Sr4Cu3Pd (Pm); DFT (PBEsol); mean distance from Cu to its 3 nearest neighbours: 2.466 Å; mean distance from Pd to its 3 nearest neighbours: 2.530 Å
CuNbO3 (P21/c); r2SCAN meta-GGA; mean distance from Cu to its 3 nearest neighbours: 1.976 Å